Calculated properties

NpRh$_2$Si$_2$ (neptunium rhodium silicide) [I4/mmm]
functional: r2SCAN
formation enthalpy: -1.04 eV per atom

Fr$_3$(B$_{12}$H$_{12}$)I [R$\bar{3}$m]
functional: r2SCAN
formation enthalpy: -0.51 eV per atom

Sc3MgAu4 [R-3m]
functional: r2SCAN
formation enthalpy: -0.82 eV per atom

Ba$_2$Pu$_2$O$_7$ (barium plutonium oxide) [Imma]
functional: r2SCAN
formation enthalpy: -3.18 eV per atom

RaPbCl$_4$ (radium lead chloride) [P4/mmm]
functional: r2SCAN+rVV10
formation enthalpy: -2.17 eV per atom

BaCeO$_2$I [Cmcm]
functional: r2SCAN+U
formation enthalpy: -3.12 eV per atom

Y$_3$Ni$_3$Ga$_8$ intermetallic [C2/m]
functional: r2SCAN
formation enthalpy: -0.60 eV per atom

LiIn2GeBr5 [Cmc21]
functional: r2SCAN+rVV10
formation enthalpy: -0.88 eV per atom

Cs2YNpS4 [P2/m]
functional: r2SCAN+rVV10
formation enthalpy: -2.05 eV per atom

Rb3Pa2PuO9 [P-3m1]
functional: r2SCAN
formation enthalpy: -3.15 eV per atom

Y2Ni7Al12 [P-6]
functional: r2SCAN
formation enthalpy: -0.60 eV per atom

Ca$_2$Ir$_3$PdGa$_4$ intermetallic [P$\bar{4}$m2]
functional: r2SCAN
formation enthalpy: -0.71 eV per atom

Mn2HfSnO6 [R3]
functional: r2SCAN+U
formation enthalpy: -2.54 eV per atom

C$_{11}$H$_{18}$O$_3$ [P2$_1$]
functional: r2SCAN+rVV10
formation enthalpy: -0.28 eV per atom

Sr$_2$MnTiO$_5$ (strontium manganese titanium oxide) [Ima2]
functional: r2SCAN+U
formation enthalpy: -3.02 eV per atom

NbFeRu$_2$ intermetallic [P4/mmm]
functional: r2SCAN
formation enthalpy: -0.20 eV per atom

Ca$_3$IrGa$_2$ intermetallic [Pnma]
functional: r2SCAN
formation enthalpy: -0.54 eV per atom

Nb4Mo2Ga3C3 [C2/c]
functional: r2SCAN
formation enthalpy: -0.46 eV per atom

Mg$_3$PdPt$_2$ intermetallic [P4/mmm]
functional: r2SCAN
formation enthalpy: -0.85 eV per atom

BaAu$_2$Si (barium gold silicide) [Pm]
functional: r2SCAN
formation enthalpy: -0.58 eV per atom

TaMn$_2$Pd$_8$ intermetallic [C2/m]
functional: r2SCAN
formation enthalpy: -0.42 eV per atom

Ba2 Li2 Se5 U1 [No. 12]
functional: r2SCAN+rVV10
formation enthalpy: -1.90 eV per atom

Sc6PuO12 [R-3]
functional: r2SCAN+U
formation enthalpy: -3.65 eV per atom

BaIrZn2 [Cmcm]
functional: r2SCAN
formation enthalpy: -0.33 eV per atom

TiPt$_7$Si$_2$ (titanium platinum silicide) [I4/mmm]
functional: r2SCAN
formation enthalpy: -0.85 eV per atom

Ba$_2$Au$_3$In$_5$ intermetallic [Ibam]
functional: r2SCAN
formation enthalpy: -0.62 eV per atom

La$_3$PtZn$_3$ intermetallic [Imm2]
functional: r2SCAN
formation enthalpy: -0.58 eV per atom

MgPd9Zn2 [P4/mmm]
functional: r2SCAN
formation enthalpy: -0.36 eV per atom

K$_3$CmAs$_2$S$_8$ [C2/c]
functional: r2SCAN+rVV10
formation enthalpy: -1.06 eV per atom

Zr2Ni2Ga [Immm]
functional: r2SCAN
formation enthalpy: -0.56 eV per atom

Cs$_2$In$_6$Ge$_3$Te$_{14}$ [P$\bar{3}$m1]
functional: r2SCAN+rVV10
formation enthalpy: -0.50 eV per atom

CaAgSi$_2$ (calcium silver silicide) [Pnma]
functional: r2SCAN
formation enthalpy: -0.34 eV per atom